Crystal & Symmetry & Method & Remark & Result \\
\hline
intermetallic Ti4CuAg11 & Pm-3m & r2SCAN & - & crystal density 9.009 g/cm3; average nearest-neighbor distance ⟨dNN⟩ 2.750 Å; a 6.429 Å; mean bond length at the Cu site for 8-fold coordination 2.716 Å; mean bond length at the Ag site for 8-fold coordination 2.791 Å \\
VFe2Pt6 & Fmmm & r2SCAN & doubtful & crystal density 17.03 g/cm3; average nearest-neighbor distance ⟨dNN⟩ 2.639 Å; a 3.880 Å; lattice constant b 11.48 Å; cell length c 11.67 Å; mean bond length at the Pt site for 12-fold coordination 2.762 Å \\